formula & case & theory & remark & peak absorption cross section at the oxygen K edge (1st peak out of 3) [Mb] & O K-edge absorption cross section at the 2nd of 3 peaks [Mb] & O K-edge XANES intensity at the top of peak 3 of 3 (as a cross section) [Mb] \\
\hline
am-InGaZnO$_{4}$ & O atom (neighbours Ga at 1.91 Å (which has 4 O), Ga at 1.94 Å (4 O), In at 2.20 Å (5 O), Zn at 2.24 Å (4 O); 3.59 Å from the defect) at an O vacancy (charge 0; the missing O was bonded to 1 In, 1 Ga and 2 Zn; nearest metals Ga at 1.7 Å, Zn at 1.8 Å, Zn at 2.3 Å, In at 2.4 Å and Zn at 3.2 Å), 1 eV broadening, energy scale calibrated to ZnO's measured peak & LAK with a full core hole on r²SCAN geometries & not checked against measurements; a learned potential made the glass & 1.57 & 0.80 & 0.40 \\